First-principles data

Ge (germanium), Y on a lattice site (YGe), 1×10²⁰ cm⁻³ defects in the +1 charge state, Y displaced from the lattice site on relaxation, without phonon–carrier scattering / r2SCAN + T-matrix and Boltzmann transport (remark: this method missed its lab check on dopants that give free carriers; rough, as an atom is too loosely held to be harmonic; sensitive to a small gap between the defect's levels) / lattice thermal conductivity at 300 K with defect scattering from the mass difference only: 59.2 W/m-K / κ_lat at 300 K with the defect modeled as a pure force-constant perturbation: 22.2 W/m-K
diamond (carbon), interstitial Ni (Niᵢ), neutral point defects, number density 1·10²⁰ cm⁻³ / HSE06 (partly with r2SCAN force constants) + T-matrix and Boltzmann transport (remark: the same calculation in r2SCAN missed its lab check; from a small supercell, whose images affect the defect strongly; rough, as an atom is too loosely held to be harmonic) / 300 K lattice thermal conductivity with phonon MFPs boundary-limited to 20 nm: 59.5 W/m-K / 300 K lattice thermal conductivity with phonon MFPs boundary-limited to 100 nm: 146 W/m-K / 300 K lattice thermal conductivity with phonon MFPs boundary-limited to 1000 nm: 249 W/m-K
4H-carborundum (No. 186), Li-on-Si substitution (LiSi), 4H phase, k-type Si position, uncharged defect, 3 unpaired e⁻, mean over all directions / r2SCAN + T-matrix and Boltzmann transport (remark: this method missed its lab check; leaves out scattering by the defect's spin or reorientation; the change in the bonds probably reaches beyond the atoms calculated) / lattice thermal conductivity at 300 K for a defect concentration of 1 × 10¹⁷ cm⁻³: 428 W/m-K / lattice component of the thermal conductivity at 300 K with 1 × 10¹⁸ defects per cm³: 418 W/m-K / lattice thermal conductivity (LTC) with 1 × 10^19 defects/cm^3 at T = 300 K: 353 W/m-K / κL at 300 K with 1 × 10²⁰ defects/cm³: 191 W/m-K
sapphire (aluminium oxide), As-on-O substitution (AsO), charge state -1, free-carrier scattering neglected, defect concentration 1 × 10²⁰ cm⁻³, directionally averaged / HSE06 (partly with r2SCAN force constants) + T-matrix and Boltzmann transport (remark: the same calculation in r2SCAN missed its lab check on dopants that give free carriers; the defect's scattering is probably a little low) / 300 K lattice thermal conductivity with phonon MFPs boundary-limited to 20 nm: 9.47 W/m-K / 300 K lattice thermal conductivity with phonon MFPs boundary-limited to 100 nm: 13.9 W/m-K / 300 K lattice thermal conductivity with phonon MFPs boundary-limited to 1000 nm: 19.7 W/m-K
wurtzite beryllium monoxide (No. 186), C-on-Be substitution (CBe), charge state +2, free-carrier scattering neglected, defect concentration 1 × 10²⁰ cm⁻³, directionally averaged / r2SCAN + T-matrix and Boltzmann transport (remark: this method missed its lab check on dopants that give free carriers; the defect's scattering is probably a little low) / 300 K lattice thermal conductivity with phonon MFPs boundary-limited to 20 nm: 39.5 W/m-K / 300 K lattice thermal conductivity with phonon MFPs boundary-limited to 100 nm: 81.2 W/m-K / 300 K lattice thermal conductivity with phonon MFPs boundary-limited to 1000 nm: 136 W/m-K
zinc-blende InP (F-43m), Be on In's site, charge -1, no free-carrier scattering, 1e20 defects/cm³ / HSE06 (partly with r2SCAN force constants) + T-matrix and Boltzmann transport (remark: the same calculation in r2SCAN missed its lab check on dopants that give free carriers) / lattice thermal conductivity at 300 K with defect scattering from the mass difference only: 36.5 W/m-K
cubic BAs (F-43m), Ti on B's site, neutral, 1 unpaired electron, Ti relaxed off the site, like an interstitial beside a vacancy, 1e20 defects/cm³ / HSE06 (partly with r2SCAN force constants) + T-matrix and Boltzmann transport (remark: the same calculation in r2SCAN missed its lab check; leaves out scattering by the defect's spin or reorientation; rough, as its electronic state depends on the k-points) / 300 K lattice thermal conductivity with phonon MFPs boundary-limited to 20 nm: 13.7 W/m-K / 300 K lattice thermal conductivity with phonon MFPs boundary-limited to 100 nm: 25.2 W/m-K / 300 K lattice thermal conductivity with phonon MFPs boundary-limited to 1000 nm: 37.7 W/m-K
BN (F-43m), H on N's site, charge +1, 1 unpaired electron, no free-carrier scattering, 1e20 defects/cm³ / r2SCAN + T-matrix and Boltzmann transport (remark: this method missed its lab check on dopants that give free carriers; leaves out scattering by the defect's spin or reorientation) / lattice thermal conductivity at 300 K with defect scattering from the mass difference only: 716 W/m-K
monoclinic HfO2 (P21/c), As on O's site, threefold O site, charge -1, As relaxed off the site, no free-carrier scattering, 1e20 defects/cm³, averaged over directions / PBEsol (partly with r2SCAN force constants) + T-matrix and Boltzmann transport (remark: the same calculation in r2SCAN missed its lab check on dopants that give free carriers; the defect's scattering is probably a little low; the host's anharmonic force constants fit less well than usual) / κ_lat at 300 K with the defect modeled as a pure force-constant perturbation: 9.75 W/m-K
rhombohedral ZnInGaO₄ (IGZO) (No. 160), Y-on-In substitution (YIn), 1 × 10²⁰ neutral defects per cm³, ordered configuration, averaged over crystal directions / r2SCAN + T-matrix and Boltzmann transport (remark: this method missed its lab check; the real, disordered material conducts heat much less well) / 300 K lattice thermal conductivity with phonon MFPs boundary-limited to 20 nm: 5.64 W/m-K / 300 K lattice thermal conductivity with phonon MFPs boundary-limited to 100 nm: 10.1 W/m-K / 300 K lattice thermal conductivity with phonon MFPs boundary-limited to 1000 nm: 17.2 W/m-K
InAs (indium monoarsenide), vacant As lattice site, q = +1, no scattering by free electrons or holes / r2SCAN + T-matrix and Boltzmann transport (remark: this method missed its lab check on dopants that give free carriers; the defect's scattering is probably a little low; the host's gap nearly or wholly closes in this functional; a lower structure may have been missed; this charge state may not be the stable one) / lattice thermal conductivity at 300 K for a defect concentration of 1 × 10¹⁷ cm⁻³: 24.0 W/m-K / lattice component of the thermal conductivity at 300 K with 1 × 10¹⁸ defects per cm³: 22.4 W/m-K / lattice thermal conductivity (LTC) with 1 × 10^19 defects/cm^3 at T = 300 K: 16.3 W/m-K / κL at 300 K with 1 × 10²⁰ defects/cm³: 8.03 W/m-K / phonon heat conductivity for 1 × 10²¹ defects per cubic centimeter at 300 K: 3.20 W/m-K
β-trisilicon tetranitride (No. 176), As-on-Si substitution (AsSi), defect charge -1, off-center As resembling an interstitial next to a vacancy, scattering by free carriers excluded, 1e20 defects per cm³, mean over crystal directions / PBEsol (partly with r2SCAN force constants) + T-matrix and Boltzmann transport (remark: the same calculation in r2SCAN missed its lab check on dopants that give free carriers; the defect's scattering is probably a little low; may not be converged in the phonon mesh; this method makes the pure crystal's conductivity far too high) / κ_lat at 300 K with the defect modeled as a pure force-constant perturbation: 86.8 W/m-K
wurtzite ZnO (P63mc), Se on O's site, neutral, 1e20 defects/cm³, averaged over directions / HSE06 (partly with r2SCAN force constants) + T-matrix and Boltzmann transport (remark: the same calculation in r2SCAN missed its lab check) / 300 K lattice thermal conductivity with phonon MFPs boundary-limited to 20 nm: 9.22 W/m-K / 300 K lattice thermal conductivity with phonon MFPs boundary-limited to 100 nm: 16.3 W/m-K / 300 K lattice thermal conductivity with phonon MFPs boundary-limited to 1000 nm: 24.9 W/m-K
GaP (gallium monophosphide), O-on-P substitution (OP), 1×10²⁰ cm⁻³ of defects in the -1 charge state, neglecting phonon-carrier scattering / r2SCAN + T-matrix and Boltzmann transport (remark: this method missed its lab check on dopants that give free carriers; the defect's scattering is probably a little low) / 300 K lattice thermal conductivity with phonon MFPs boundary-limited to 20 nm: 5.93 W/m-K / 300 K lattice thermal conductivity with phonon MFPs boundary-limited to 100 nm: 12.4 W/m-K / 300 K lattice thermal conductivity with phonon MFPs boundary-limited to 1000 nm: 23.4 W/m-K
baddeleyite (zirconium oxide), Mg-on-Zr substitution (MgZr), charge state -2, free-carrier scattering neglected, defect concentration 1 × 10²⁰ cm⁻³, directionally averaged / PBEsol (partly with r2SCAN force constants) + T-matrix and Boltzmann transport (remark: the same calculation in r2SCAN missed its lab check on dopants that give free carriers; the defect's scattering is probably a little low; the host's anharmonic force constants fit less well than usual) / κ_lat at 300 K with the defect modeled as a pure force-constant perturbation: 8.69 W/m-K
cubic boron monophosphide, As-on-B substitution (AsB), defect charge +1, spin moment 1 μB, 1×10²⁰ defects per cm³, phonon-electron scattering not included / HSE06 (partly with r2SCAN force constants) + T-matrix and Boltzmann transport (remark: the same calculation in r2SCAN missed its lab check on dopants that give free carriers; leaves out scattering by the defect's spin or reorientation; from a small supercell, whose images affect the defect strongly) / 300 K lattice thermal conductivity with phonon MFPs boundary-limited to 20 nm: 27.1 W/m-K / 300 K lattice thermal conductivity with phonon MFPs boundary-limited to 100 nm: 58.2 W/m-K / 300 K lattice thermal conductivity with phonon MFPs boundary-limited to 1000 nm: 92.3 W/m-K
GaAs (gallium monoarsenide), Bi-on-As substitution (BiAs), neutral point defects, number density 1·10²⁰ cm⁻³ / r2SCAN + T-matrix and Boltzmann transport (remark: this method missed its lab check) / 300 K lattice thermal conductivity with phonon MFPs boundary-limited to 20 nm: 5.69 W/m-K / 300 K lattice thermal conductivity with phonon MFPs boundary-limited to 100 nm: 10.8 W/m-K / 300 K lattice thermal conductivity with phonon MFPs boundary-limited to 1000 nm: 17.4 W/m-K
GaN (gallium mononitride), Br-on-N substitution (BrN), charge state +2, free-carrier scattering neglected, defect concentration 1 × 10²⁰ cm⁻³, directionally averaged / HSE06 (partly with r2SCAN force constants) + T-matrix and Boltzmann transport (remark: the same calculation in r2SCAN missed its lab check on dopants that give free carriers) / lattice thermal conductivity at 300 K with defect scattering from the mass difference only: 165 W/m-K
zincblende GeSi, interstitial B (Bᵢ), ordered approximant, net defect charge +1 e, 1×10²⁶ defects/m³, e-ph scattering omitted / HSE06 (partly with r2SCAN force constants) + T-matrix and Boltzmann transport (remark: the same calculation in r2SCAN missed its lab check on dopants that give free carriers; from a small supercell, whose images affect the defect strongly; the real, disordered material conducts heat much less well) / 300 K lattice thermal conductivity with phonon MFPs boundary-limited to 20 nm: 8.02 W/m-K / 300 K lattice thermal conductivity with phonon MFPs boundary-limited to 100 nm: 17.5 W/m-K / 300 K lattice thermal conductivity with phonon MFPs boundary-limited to 1000 nm: 40.8 W/m-K
beta-gallia (No. 12), In-on-Ga substitution (InGa), 1 × 10²⁰ charge-neutral defects per cm³ on octahedral gallium sites, mean over crystal directions / PBEsol (partly with r2SCAN force constants) + T-matrix and Boltzmann transport (remark: the same calculation in r2SCAN missed its lab check) / 300 K lattice thermal conductivity with phonon MFPs boundary-limited to 20 nm: 5.44 W/m-K / 300 K lattice thermal conductivity with phonon MFPs boundary-limited to 100 nm: 8.62 W/m-K / 300 K lattice thermal conductivity with phonon MFPs boundary-limited to 1000 nm: 12.8 W/m-K
wurtzite AlN (P63mc), W on Al's site, charge +3, no free-carrier scattering, 1e20 defects/cm³, averaged over directions / r2SCAN + T-matrix and Boltzmann transport (remark: this method missed its lab check on dopants that give free carriers) / lattice thermal conductivity at 300 K with defect scattering from the mass difference only: 122 W/m-K
zinc-blende ZnSe (F-43m), Mg on Zn's site, neutral / r2SCAN + T-matrix and Boltzmann transport (remark: this method missed its lab check) / lattice thermal conductivity at 300 K for a defect concentration of 1 × 10¹⁷ cm⁻³: 18.2 W/m-K / lattice component of the thermal conductivity at 300 K with 1 × 10¹⁸ defects per cm³: 18.2 W/m-K / lattice thermal conductivity (LTC) with 1 × 10^19 defects/cm^3 at T = 300 K: 18.0 W/m-K / κL at 300 K with 1 × 10²⁰ defects/cm³: 16.6 W/m-K / phonon heat conductivity for 1 × 10²¹ defects per cubic centimeter at 300 K: 11.4 W/m-K
MgO (magnesium monoxide), interstitial H (Hᵢ), q = +1, no scattering by free electrons or holes / r2SCAN + T-matrix and Boltzmann transport (remark: this method missed its lab check on dopants that give free carriers; the defect's scattering is probably a little low) / lattice thermal conductivity at 300 K for a defect concentration of 1 × 10¹⁷ cm⁻³: 53.8 W/m-K / lattice component of the thermal conductivity at 300 K with 1 × 10¹⁸ defects per cm³: 53.6 W/m-K / lattice thermal conductivity (LTC) with 1 × 10^19 defects/cm^3 at T = 300 K: 52.1 W/m-K / κL at 300 K with 1 × 10²⁰ defects/cm³: 42.7 W/m-K / phonon heat conductivity for 1 × 10²¹ defects per cubic centimeter at 300 K: 21.6 W/m-K
bixbyite indium sesquioxide (No. 206), P-on-In substitution (PIn), In(C2) site, q = +2, without phonon-carrier scattering, n_def = 1e20 cm⁻³ / HSE06 (partly with r2SCAN force constants) + T-matrix and Boltzmann transport (remark: the same calculation in r2SCAN missed its lab check on dopants that give free carriers; the defect's scattering is probably a little low) / 300 K lattice thermal conductivity with phonon MFPs boundary-limited to 20 nm: 2.86 W/m-K / 300 K lattice thermal conductivity with phonon MFPs boundary-limited to 100 nm: 4.06 W/m-K / 300 K lattice thermal conductivity with phonon MFPs boundary-limited to 1000 nm: 6.24 W/m-K